First-principles data

When interstitial O near the Si(001)/HfO2 interface (0.5 Å into the amorphous HfO2 from interface 1, the upper (001) face of Si against HfO2, bonded to 1 Hf + 2 Si at charge 0, bonded to 1 Hf + 1 Si at charge -2) is calculated with HSE06 hybrid DFT (remark: one site in one model; one charge is only metastable; its rebonding leaves an atom further out short of a bond; the defect moves or rebonds away from this site; not converged with the cell's size; this method missed its lab check), the 0/-1 CTL with respect to the VBM of Si is 3.89 eV, the separation of the Si conduction-band bottom from the 0/-1 charge-state transition level, E_CBM − ε is -2.76 eV, the thermodynamic transition level ε(0/-1) relative to the valence band maximum of amorphous HfO2 is 6.08 eV and the trap depth below the conduction band of amorphous HfO2, 0/-1 transition is -0.52 eV.